* pristine surface of amorphous InGaZnO4, surface O atom (bonded to 2 Ga, and to Zr of the adsorbate; 0.2 Å below the adsorbate-free surface's top heavy atom) beside intact adsorbed ZrCp(NMe2)3, coverage 0.86 per nm²: PBEsol ΔSCF on r²SCAN+rVV10 geometries (remark: its lab check passed, but had no case like this; one small patch, and a learned potential made the glass; at best metastable, as a reacted form is lower) O 1s core-electron binding energy (CEBE) from the adsorbate-free substrate's vacuum level on a scale anchored to one measured line 535.95 eV, ΔBE(O 1s) vs. the substrate peak -0.14 eV
* a-InGaZnO (In:Ga:Zn = 2:1:3), O atom (bonded to 2 In and 2 Zn; 3.65 Å from the defect) at an O vacancy (charge +2; the missing O was bonded to 1 In, 1 Ga and 2 Zn; nearest metals Zn at 2.1 Å, Zn at 2.1 Å, In at 2.4 Å, Ga at 2.6 Å and In at 3.0 Å): LAK on r²SCAN geometries (remark: such values missed their lab check; a learned potential made the glass) ¹⁷O quadrupolar coupling constant C_Q -3.15 MHz
* slab model of the orthorhombic Pbcn Hf0.5Zr0.5O2 (100) surface (free-standing, 6 cation layers), indexed on a 4.9 × 5.7 × 5.2 Å cell, Hf and Zr in alternate planes, at -1.5% biaxial strain, bare: r²SCAN+rVV10 (remark: this method missed its lab check; it may have no barrier to the lower form; only metastable) percent change in the distance between cation planes 1 and 2 with respect to the bulk (counting from the side with the higher vacuum level) -0.3 %, percent change in the distance between cation planes 2 and 3 with respect to the bulk (counting from the side with the higher vacuum level) 0.6 %, percent change in the distance between cation planes 3 and 4 with respect to the bulk (counting from the side with the higher vacuum level) -1.5 %, percent change in the distance between cation planes 4 and 5 with respect to the bulk (counting from the side with the higher vacuum level) 3.2 %, percent change in the distance between cation planes 5 and 6 with respect to the bulk (counting from the side with the higher vacuum level) -11.7 %
* gas-phase reaction PCl2(SMe) → PCl2 + SMe: CCSD(T)//PBE0-D3(BJ) (remark: not checked against measurements) ΔH_diss(298 K) of the bond 255.7 kJ mol⁻¹
* reaction Zr(OH)3-OZr(OH)3 + HO2⁻ (aq, Zr-O cleavage, anion O-O bond kept, ZrO2 cluster model), 3 further explicit waters, etchant at 1 mol/L, a path on which the metal first binds the new group: r²SCAN-D4/SMD//B3LYP-D4 (remark: this method missed its lab check; no saddle was found, so a constrained structure stands in for it; includes the metal's uptake of water; the metal may hold too few waters; forms with a further bridge, which can be much lower, were left out) activation free energy from the separated reactants to the first transition state (Zr–O bond formation) at 25 °C -65.3 kJ mol⁻¹
* the reaction cyclo[C(C(C)(CH2))CCC(CH3)(O)CHCH]* → cyclo[C(C(C)(CH))CCC(CH3)(O)CHCH]* + H* on Ru(10-11): RPBE//rev-vdW-DF2 activation energy (E_a) relative to the adsorbed reactant state 0.85 eV
* polar o-phase (Pca21) ZrO2 (111) film with 5 layers of metal ions and vacuum on both sides, polar axis c, with 1 H2O taken up on each face and 1 × (H⁺ taken off on the positive face and H⁺ added on the negative face) per 46 Å² cell: r²SCAN+rVV10 (remark: not checked against measurements) projection of the mid-slab polar displacement onto its bulk direction, normalized by the bulk magnitude 103 %, magnitude of the in-plane relative cation–anion displacement in the middle of the slab 0.236 Å, polar displacement Δz (cation minus anion) in the central layers of the slab, toward the positive surface 0.181 Å
* the gas-phase dissociation SiH(vinyl) → Si(vinyl) + H: CCSD(T)//ωB97X-D3(BJ) (remark: not checked against measurements) bond strength (BDE, 0 K) 3.23 eV
* rutile TiO2 with 2 Y_Ti and 1 V_O per 8-f.u. cell, lowest arrangement found, (110) film at 0% biaxial strain, space group Imm2, the ideal rutile cell's axes a ≤ b, single domain at 0 K and fixed strain: r²SCAN+rVV10 with PBEsol's Born charges and ε∞ (remark: this method missed its lab check; for one orientation of the dopants; undoped rutile TiO2 comes out much too soft) average static dielectric constant 34.4, out-of-plane static κ 13.6, total (electronic + ionic) dielectric constant along a 29.3, ε_b(0) 29.3, static permittivity parallel to the c axis 44.5
* amorphous HfO2 slab terminated by 6.7 F per nm², reaction SiMe3(NMe2) → SiMe3* + NMe2* (SiMe3(NMe2) = (dimethylamino)trimethylsilane), 1.19 nm² cell: rev-vdW-DF2//r²SCAN+rVV10 (remark: not checked against measurements; one patch of a glass that a learned potential made; the slab has a lower form) adsorbed-product state energy with respect to the isolated reactants -0.96 eV
* gaseous SiCl(OH)3, name: chlorotrihydroxysilane: PBE0-D3(BJ)//ωB97X-D3(BJ) (remark: not checked against measurements) vertical ionization energy 11.42 eV, adiabatic ionisation energy 10.79 eV
* AlMeCl2 adsorbed on bare NiAl(110), coverage 1.08 per nm², intact: rev-vdW-DF2 (remark: the same calculation in r2SCAN+rVV10 missed its lab check; counts from the monomer, though the vapour can be largely dimers) adsorption energy, defined as E(adsorbate/surface) − E(surface) − E(free adsorbate) -1.54 eV
* amorphous Si3N4 surface with 4.3 F atoms and 4.3 NH groups per nm², reaction RuO4 → RuO4* (with its Ru=O added across a bond of the surface's Si, which opens), 1.16 nm² cell: rev-vdW-DF2//r²SCAN+rVV10 (remark: r2SCAN+rVV10 missed its lab check on barriers; its edge-sharing tetrahedra may be unusually reactive; one patch of a glass that a learned potential made; the slab has a lower form) activation energy E_a referenced to the adsorbed state 0.94 eV, transition-state energy relative to the separated reactants 0.47 eV
* bare Si(100), with buckled dimers (p(2×2)), surface Si atom (bonded to 3 Si, and to Al of the adsorbate; 0.4 Å below the adsorbate-free surface's top heavy atom) beside intact adsorbed AlCl3, coverage 0.85 per nm²: r²SCAN+rVV10 min. Si-Si bond distance 2.34 Å, upper end of the Si–Si bond-length range 2.39 Å, substrate–adsorbate bond distance d(Si–Al) 2.40 Å
* Mo (Im-3m), free-standing (110) slab, 1.78 nm thick,, 8 atomic layers: PBEsol on rescaled r²SCAN geometries (remark: not checked against measurements) per-atom excess energy E_exc vs. bulk (0 K) 0.340 eV/atom, effective surface energy γ_eff at 0 K (excess energy per nominal area) 3.15 J/m²
* Si2N2O (Cmc21), missing N atom (v(N)), net spin 0 μB at charge +3 and 1 μB at charge +2: HSE06 hybrid DFT (remark: the same atoms are lower as another defect; one charge is never the lowest (negative U)) generalised configuration coordinate offset ΔQ between the +3 and +2 charge states 5.93 amu^½ Å, largest atom displacement on changing charge state, +3/+2 0.83 Å
* amorphous SiO2 with 2.1 OSiMe3 and 2.1 OH per nm², O atom (in C2H4O2; bonded to H and C; donating an H bond to O) of reacted acetic acid (turned into C3H7O2 (with CH3 from the slab, on Si)), coverage 0.69 per nm²: r²SCAN ΔSCF on r²SCAN+rVV10 geometries (remark: its lab check passed, but had no case like this; one small patch, and a learned potential made the glass; the surface is metastable, as it has a lower form; other products may be lower) O 1s core-electron binding energy (CEBE) from the adsorbate-free substrate's vacuum level on a scale anchored to one measured line 537.27 eV, ΔBE(O 1s) vs. the substrate peak -0.32 eV, O 1s initial-state shift vs. the substrate line -0.72 eV, core-hole screening contribution to the O 1s BE shift relative to the substrate signal 0.40 eV
* amorphous InGaO_x (In/Ga = 1/1), O atom (bonded to 3 In and 1 Ga at 2.05 to 2.23 Å), defect-free, quenched sample 1: r²SCAN with semicore states (remark: such values missed their lab check; a learned potential made the glass) ¹⁷O quadrupolar coupling constant C_Q 1.45 MHz
* Ca substituting for Al at the (10-14) twin boundary in corundum Al2O3, substituting for Al 2.7 Å from the boundary plane, charge -1, one solute atom per 0.67 nm²: r2SCAN meta-GGA (remark: not checked against measurements; no finite-size charge correction; the two grains differ in potential) energy change on moving the solute from a substitutional site in bulk Al2O3 to the segregation site -0.29 eV
* polar orthorhombic (Pca21) Hf0.5Zr0.5O2 with Be on 3.12% of the cation sites and compensating vacancies on 1.56% of the O sites, stress-free, one quasi-random Zr16Hf15BeO63 cell: r²SCAN+rVV10 (remark: not checked against measurements) average high-frequency dielectric constant ε_∞ 4.81
* an O vacancy near the interface of amorphous Al2O3 on amorphous SiO2, 0.1 Å into the amorphous SiO2 from interface 2, at a site bonded to 1 Al + 1 Si: HSE06 hybrid DFT (remark: one site in one model) M_tot (spin) for charge state +2 0.00 Bohr magnetons, minimum Si-Al distance across the vacancy (q = +2) 3.88 Å
* the reaction Al(N(CH3)2)Cl2* → AlCl2* + N(CH3)2* on Al/Co-terminated CoAl(110): optB88-vdW//rev-vdW-DF2 (remark: the same calculation in rev-vdW-DF2 missed its lab check) activation energy (E_a) relative to the adsorbed reactant state 0.57 eV, transition-state energy referenced to the vapour-phase reactant -1.77 eV
* W vacancy on Si-terminated W5Si3-type W5Si3(100), ideal cut, lowest-energy termination: DFT (PBEsol) (remark: not checked against measurements) effective formation energy for the stoichiometric composition of the bulk at 300 °C, relative to that bulk 0.66 eV
* gaseous OsI2, name: osmium diiodide: binary-encounter-Bethe (BEB) theory on Hartree-Fock orbitals with an ωB97M-V threshold (remark: not checked against measurements; its ionization threshold is unsure; Hartree-Fock's electronic state may differ from DFT's) electron-impact ionization rate constant (Maxwellian EEDF, T_e = 2 eV) 6.9e-16 m³/s, electron-impact ionization rate constant (Maxwellian EEDF, T_e = 3 eV) 5.2e-15 m³/s, electron-impact ionization rate constant (Maxwellian EEDF, T_e = 5 eV) 3e-14 m³/s, electron-impact ionization rate constant (Maxwellian EEDF, T_e = 10 eV) 1.3e-13 m³/s